Simulation summary

Li2HgSiSSe3 in Cm by r²SCAN+D3(BJ) => theoretical band gap 1.71 eV